{"formula": "4H-silicon carbide", "sg": "P63mc", "case": "Sc–B complex (ScSi–BC), 4H phase, q = 0, C and Si lattice sites with 4 C–Si distances of 1.88–1.90 Å and 4 Si–C distances of 1.88–1.89 Å, respectively", "xc": "r2SCAN meta-GGA", "remark": "such values missed their lab check; the frozen core may make Si's shifts 10 to 20% too large", "initial-state Si 2p BE shift vs. the perfect crystal (avg. of 3 atoms, 2.3 Å from defect center) [eV]": -0.16, "initial-state Si 2p BE shift vs. the perfect crystal (avg. of 2 atoms, 3.4 Å from defect center) [eV]": -0.08, "initial-state Si 2p BE shift vs. pristine bulk (one atom, 4.1 Å from defect center) [eV]": 0.15, "initial-state Si 2p BE shift vs. pristine bulk (one atom, 4.7 Å from defect center) [eV]": 0.20}